Calculated properties

Fe on Hf's site in HfSiO4 in I41/amd (charge +1, spin 7/2, about C1 symmetry, nucleus: Fe with 6 O at 1.98 to 2.18 Å, part of the defect and with the most spin) was studied in r2SCAN on HSE06 geometries (remark: transition-metal guests' couplings missed their lab check; the orbital term is left out, and may be large), where its isotropic ⁵⁷Fe hyperfine coupling a equals -13.3 MHz and its axial ⁵⁷Fe hyperfine coupling b (A∥ = a + 2b) equals 0.07 MHz. Within DFT (r2SCAN), a Zn atom (with a share of the trapped electrons; neighbours O at 1.85, 1.85 and 1.99 Å; nearest metal Ga at 2.83 Å; 2.65 Å from the defect) at an O vacancy (charge 0; the missing O was bonded to 4 Zn; nearest metals Zn at 1.6 Å, Zn at 1.8 Å, Zn at 1.9 Å, Zn at 2.6 Å and Ga at 3.5 Å) in amorphous In-Ga-Zn-O (In:Ga:Zn = 1:3:6) (remark: a learned potential made the glass) is found to have a gain of s electrons in the atom's sphere (relative to the same atom without the defect) of 0.07. An O atom (neighbours Zn at 1.91 Å (which has 5 O), Zn at 1.96 Å (4 O), In at 2.12 Å (5 O); 2.52 Å from the defect) at interstitial H (charge -1; as H on metal; nearest metals Zn at 1.8 Å, In at 1.9 Å, Zn at 2.3 Å, Zn at 2.9 Å and In at 3.5 Å) in amorphous ternary oxide containing indium and zinc in a mole ratio of 2 to 1 was studied in DFT (r2SCAN) (remark: such values missed their lab check; a learned potential made the glass; usually not the lowest form at this charge), where its quadrupole coupling C_Q of ¹⁷O equals 2.65 MHz and its field-gradient asymmetry η equals 0.49. Ru(cymene)(tmm) adsorbed on Ru(0001) precovered with 1.9 tmm per nm² (1.59 nm² cell, cymene: p-cymene, tmm: trimethylenemethane) was studied in optB88-vdW//rev-vdW-DF2 (remark: the same calculation in rev-vdW-DF2 missed its lab check on clean surfaces), where its adsorption energy (negative if bound) equals -1.29 eV. Within HSE06 on r2SCAN geometries, interstitial O at the As core of the Lomer edge dislocation in GaAs in F-43m (Burgers vector 1/2⟨110⟩, line along ⟨110⟩, glide plane (001), core structure: 5/7 ring, one defect per 16.0 Å of line) (remark: the same calculation in r2SCAN missed its lab check in Si; may be much too strong, as the cell's other dislocations add to the shear; includes the potential of a charged line, which depends on the cell; the crystal between the cell's cores is strongly sheared) is found to have a binding energy to the dislocation (positive if they attract, Fermi level 0.28 eV above the valence band) of 1.39 eV and a binding energy to the dislocation (positive if they attract, Fermi level 0.69 eV above the valence band) of 1.65 eV. Ga-site Cd paired with a Ga vacancy (Cd_Ga–V_Ga) in gallium(III) nitride (GaN) (spin magnetic moments of 3 and 2 μB in charge states -1 and -2, respectively) was studied in DD-r2SCAN (remark: the spin is unsure; the pair isn't bound at some charges), where its mass-weighted displacement ΔQ between the charge states (-1/-2) equals 1.75 amu^½ Å and its largest displacement of an atom between the charge states (-1/-2) equals 0.12 Å. (La, V)-codoped t-HfO2 (P42/nmc) with dopants on 3.12% and 3.12% of cation sites, respectively (zero external stress, random alloy modelled by one Hf30LaVO64 SQS) was studied in r2SCAN+rVV10 (remark: the tetragonal cell is distorted, and is tetragonal only on average), where its mean Bader charge of La equals 2.15 e, its mean Bader charge of Hf equals 2.73 e, its mean Bader charge of V equals 2.31 e and its mean Bader charge of O equals -1.35 e. Within r2SCAN+rVV10, an N atom (in N2, which has no bond to the surface; bonded to N; one of 2 alike) of reacted N2O (split into N2 (with no bond to the surface) and O (on Si)) on H-terminated Si(110) (one H per top-layer Si atom) (θ = 0.80 nm⁻²) (remark: other products may be lower) is found to have a bond length N-N of 1.09 Å and a height above the adsorbate-free surface's top heavy atom of 3.6 Å. F at an O vacancy near the interface of a HfO2/SiO2 stack on Si(001) (depth 0.1 Å into a-SiO2 above interface 1, the upper Si(001) face) was studied in HISS (remark: one site in one model; not checked against measurements), where its binding energy (positive if bound) relative to a free F atom (charge 0 before and after) equals 3.82 eV, its binding energy (positive if bound) relative to a free F atom (charge -1 before and after) equals 6.11 eV, its binding energy (positive if bound) relative to a free F atom (Fermi level at the VBM of Si) equals 4.99 eV, its binding energy (positive if bound) relative to a free F atom (Fermi level at mid-gap of Si) equals 4.28 eV and its binding energy (positive if bound) relative to a free F atom (Fermi level at the CBM of Si) equals 4.03 eV. a substrate-free HfO2 film 6 cation layers thick, cut parallel to the (001) plane of the monoclinic P21/c crystal (2×1 cell, bare faces, 2 indium in place of hafnium and 1 oxygen vacancy per 53 Å² cell, dopants in the first cation layer from the surface) was studied in r2SCAN+rVV10 (remark: not checked against measurements), where its solution energy (taking up bixbyite In2O3 and giving off monoclinic HfO2) equals -0.011 eV per In and its change on doping in the vacuum-level step (face near the dopants minus far face) equals -0.08 eV. Within ωB97M-V/SMD//B3LYP-D4 with no outer waters, the aqueous equilibrium [Cr(NO3)(H2O)5]²⁺ + NO3⁻ ⇌ [Cr(NO3)2(H2O)4]⁺ + H2O (ligand, in any protonation state: nitrate) (remark: this method missed its lab check; the method's mean absolute error on like measurements is 9.3 log units) is found to have a log10 of the binding constant at 25 °C of 3.3 and a standard Gibbs energy of reaction at 25 °C of -19.1 kJ/mol. Within rev-vdW-DF2, interstitial B at the coincidence interface of Si-terminated CoSi2(111) with two sheets of graphene (1.10 nm² per solute atom, 3:7 coincidence of surface unit cells, 10.9° in-plane rotation, strain in graphene of 0.1% and 0.1%) (remark: not checked against measurements; an idealized interface, with no sites tried inside the graphene; it's nearly two separate defects in one place) is found to have a segregation energy from its most stable form, which pushes one Co off its site into an interstice, in bulk CoSi2 (negative if bound) (most stable site) of -0.60 eV. Within r2SCAN+rVV10//rev-vdW-DF2, SiH3 on Si-terminated NbSi2(10-12) with 13.7 preadsorbed Si atoms per nm² (surface cell area 1.53 nm²) (remark: the same calculation in rev-vdW-DF2 missed its lab check on clean surfaces; the layer has a lower arrangement that the search missed) is found to have a formation energy (against SiH4(g) and H2(g)) of -0.76 eV and a change in adsorption energy from the clean surface (positive if weaker) of 0.22 eV. Within r2SCAN+rVV10 on rev-vdW-DF2 geometries, an ordered monolayer of the alkyne C6H10 (C-H* + R-C≡CH → C-CH=CHR*, R = butyl) on diamond(111) surface whose top C atoms each carry one H (surface density 3.65 molecules per nm², 1 in each cell) (remark: this kind of calculation missed its lab check; such changes were mostly too negative) is found to have a change in work function on coating (the step in the vacuum level, with no band bending) of -0.43 eV. Within DD-r2SCAN, Ga-site Co (Co_Ga) in gallium antimonide (GaSb) (charge-state-specific ground-state geometry) (remark: not checked against measurements) is found to have a relaxation volume (charge -1, Fermi level at the valence band top) of -6.0 Å³, a relaxation volume (charge -1, Fermi level at the conduction band bottom) of -29.3 Å³, a slope of the formation energy with tensile biaxial strain in the (001) plane (charge -1, Fermi level at the valence band top) of 24 meV/% and a slope of the formation energy with tensile strain under uniaxial stress along [110] (charge -1, Fermi level at the valence band top) of 12 meV/%. W migration by the interstitial mechanism in TaN in P-62m was studied in optB86b-vdW on r2SCAN geometries (remark: not checked against measurements), where its migration barrier (within the (001) plane) equals 2.11 eV and its migration barrier (in all three dimensions) equals 2.39 eV. Within r2SCAN on HSE06 geometries, Al-site Re (Re_Al) in α-aluminium oxide in R-3c, No. 167 (charge +2, spin 1, about C1 symmetry, nucleus: O with 1 Re at 1.90 Å and 3 Al at 1.90 to 2.11 Å, 1.9 Å from the atom with the most spin) (remark: the sign means little, as η is near 1) is found to have a quadrupole coupling eQVzz/h of ¹⁷O of 2.86 MHz. Within r2SCAN+rVV10, a surface O atom (bonded to H and Zr, and to Si of the adsorbate; 0.6 Å above the adsorbate-free surface's top heavy atom) beside intact adsorbed SiH4 on hydroxylated m-ZrO2(-111) slab with 4.5 bridge-bonded OH per nm² of surface (θ = 0.75 nm⁻²) (remark: a bond of the surface opens) is found to have a bond length O-H of 0.96 Å, a bond length O-Zr of 2.20 Å and a bond length O-Si (to the adsorbate) of 1.82 Å. Within optB88-vdW//rev-vdW-DF2, the reaction HCOOH* → HCOO* + H* on Mo(110) precovered with 1.1 PhMe per nm² (1.75 nm² cell) (remark: the same calculation in rev-vdW-DF2 missed its lab check on clean surfaces' barriers; the clean surface's cell may differ in width) is found to have an energy of the transition state less that on the clean surface, both relative to the gas of -0.07 eV. Within LAK on r2SCAN geometries, a Zn atom (bonded to 5 O; 3.51 Å from the defect) at an O vacancy (charge 0; the missing O was bonded to 2 In and 1 Zn; nearest metals In at 1.7 Å, In at 2.2 Å, Zn at 2.4 Å, In at 3.0 Å and In at 3.1 Å) in amorphous In-Ga-Zn-O (In:Ga:Zn = 2:1:3) (remark: such values missed their lab check; a learned potential made the glass) is found to have a quadrupole coupling C_Q of ⁶⁷Zn of 7.3 MHz. Within DD-RSH-CAM, Mo-site As (As_Mo) in 2H-molybdenum(IV) sulfide in P6_3/mmc, No. 194 (remark: this method missed its lab check) is found to have a lowest stable charge of -1 e. Within hybrid DFT (HSE06), O-site F paired with La-site Y (F_O–Y_La) in hexagonal lanthanum(III) oxide (charge-state-specific ground-state geometry) (remark: not checked against measurements) is found to have a change in formation energy at a hydrostatic volume change of -1.5% (charge +1, Fermi level at the valence band top) of -40 meV, a change in formation energy at a hydrostatic volume change of +1.5% (charge +1, Fermi level at the valence band top) of 31 meV, a change in formation energy at -2% biaxial strain in the (001) plane (charge +1, Fermi level at the valence band top) of -31 meV, a change in formation energy at +2% biaxial strain in the (001) plane (charge +1, Fermi level at the valence band top) of 106 meV, a change in formation energy at -1% strain under uniaxial stress along [100] in the most favourable orientation (charge +1, Fermi level at the valence band top) of 19 meV and a change in formation energy at +1% strain under uniaxial stress along [100] in the most favourable orientation (charge +1, Fermi level at the valence band top) of 15 meV. The reaction Cl(g) → Cl(surface) on initially bare Rh(111), after adsorbing 16.1 Cl per nm² (0.75 nm² cell) was studied in rev-vdW-DF2//r2SCAN+rVV10 (remark: r2SCAN+rVV10 missed its lab check; a rebuilt layer, which a real surface needn't reach; r2SCAN+rVV10's magnetism here may be an artefact), where its mean reaction energy (from zero up to this coverage) equals -2.61 eV. An ordered monolayer of the amine C10H6F17N (R-NH2 → RNH2*, R = 1H,1H,2H,2H-perfluorodecyl) on bare Cu(100) (2.25 molecules per nm², 1 per cell) was studied in rev-vdW-DF2 (remark: this kind of calculation missed its lab check), where its monolayer thickness (from the uncoated surface's top atom to the molecules', not counting H) equals 9.8 Å.